{"formula": "Li2CdSTe", "sg": "P3m1", "case": "biaxial ε_∥ = +1.5%, (0001) plane", "xc": "HSE06", "strain normal to the (0001) plane [%]": -1.041}
{"formula": "TiNb5NiPt", "sg": "Pmm2", "xc": "SevenNet-0 (machine-learned potential)", "remark": "without LO-TO splitting", "top optical phonon [cm⁻¹]": 213}